Calculated properties

When Ba₂Au₅As₃ (P4̄m2, #115) is calculated with HSE06 hybrid DFT, the DOS within ~0.4 eV of EF is 0.261 states/eV per atom. When a (110) thin film of LaY₃In₂ (about 9 Å thick ({10-10} on the underlying hexagonal axes), with Pb for the outermost In) is calculated with MS-PBEl, the computed bandgap is 0.00 eV. When Hf substituting for Zr (HfZr) (site 1 of 4) in ordered Zr₀.₆₂₅Ti₀.₃₇₅N (Cmm2, #35) (1 in 10) is calculated with r2SCAN meta-GGA, the energy of substitution is -0.07 eV. We ran DFT (PBEsol) on neutral antisite Sc on the Pt sublattice (ScPt) in CaScPt₂Ga₂ (P3̄m1, #164) (36-atom cell, from the pure elements) and found that its formation energy E_f is 2.32 eV. We ran r2SCAN+D3(BJ) on neutral antisite Bi on the Sr sublattice (BiSr) in Sr₂Bi₂O₅ (P2₁/c, #14) (36-atom cell, from the pure elements) (remark: doubtful: it includes the strain energy of another functional's geometry) and found that its formation energy E_f is 6.01 eV. When the (101) facet of FeRh₅Ga₄ (P4/mmm, #123) (11.7 Å film) is calculated with r2SCAN+rVV10, the computed bandgap is 0.00 eV. When C15 TiCo2 (Fd-3m) is calculated with SG4, the DOS within ~0.4 eV of EF is 1.398 states/eV per atom. We ran DFT (PBEsol) on the (010) facet of B₅P₂AsSb₂ (Imm2, #44) (6.8 Å film) and found that its valence band maximum below the vacuum level is 4.86 eV. When the (100) surface of ZrAsS (Immm) (5.4 Å film) is calculated with DFT-LDA (remark: doubtful: it includes the strain energy of another functional's geometry), the γ_surf is 1.28 J m-2. When a neutral W vacancy (VW) in MgZn₂WO₆ (R3, #146) (40-atom cell, from the pure elements) is calculated with r2SCAN+D3(BJ)-ATM, the formation energy E_f is 17.20 eV. When As substituting for Se (site 3 of 3) in Ta2Se3Te (P-6m2) (1 in 18) is calculated with r2SCAN+D3(BJ), the cell parameter a is 3.504 angstrom, the lattice constant c is 26.42 angstrom, the mean dopant–neighbour distance over the 3 closest atoms is 2.562 angstrom and the atomic volume change ΔΩ/Ω0 is -0.034 %. We ran HSE06 hybrid DFT on Se substituting for O (SeO) in KNaZnO₂ (C2/c, #15) (5% Se) and found that its computed largest energy gap near the Fermi level is 3.196 eV and its computed energy separation between the highest filled and lowest empty states is 3.196 eV. When SnS2 (Fd-3m) is calculated with vdW-DF-cx (remark: doubtful: it includes the strain energy of another functional's geometry), the ΔHf is -0.54 eV per atom. Measurements on SnS2 (berndtite, P-3m1) find a formation enthalpy of -36.7 kcal/mol. When the (112̄0) facet of MgYRh₄Sb₂ (R3̄m, #166) (8.9 Å film) is calculated with r2SCAN meta-GGA, the E_vac − EF is 3.99 eV. When the (010) facet of Ba₃MgGe₂ (Ibam, #72) (7.7 Å film) is calculated with HISS, the computed minimum direct band gap is 0.498 eV. When the (010) facet of Y₂Zr₂O₇ (C2/m, #12) (14.1 Å film) is calculated with r2SCAN+D3(BJ)-ATM, the valence band maximum below the vacuum level is 5.90 eV. When a (112̄0) thin film of SrCuAs (about 8 Å thick (on the ordered crystal's own axes), with Sb for the outermost As) is calculated with HSE06 hybrid DFT, the electron affinity (EA) is 3.11 eV. We ran DFT (PBEsol) on Hf₄IrAs (P4/mcc, #124) and found that its DOS within ~0.4 eV of EF is 0.821 states/eV per atom. We ran PET-OMat-S (machine-learned potential) on Hf₂MnIr (P4/mmm, #123) (remark: without LO-TO splitting) and found that its highest-frequency Γ mode without LO–TO splitting is 231 cm-1. We ran DFT-LDA on La₂Pt₂In (P4/mbm, #127) and found that its ΔHf is -1.03 eV per atom. We ran HSEsol on the (100) facet of ordered SrS₀.₈Se₀.₂ (C2/m, #12) (6.1 Å film) and found that its electron affinity (EA) is 2.70 eV. We ran HSE06 hybrid DFT on the (112̄0) facet of CoPd (P6̄m2, #187) (5.3 Å film) (remark: doubtful: it includes the strain energy of another functional's geometry) and found that its γ_surf is 1.46 J m-2. When the (112̄0) facet of Ti₄SnBiN₂ (P6̄m2, #187) (8.0 Å film) is calculated with AM05, the DOS within ~0.2 eV of EF is 0.639 states/eV per atom. When the (100) facet of Gd₂B₃C₂ (Cmmm, #65) (8.5 Å film) is calculated with r2SCAN meta-GGA, the E_vac − EF is 3.60 eV.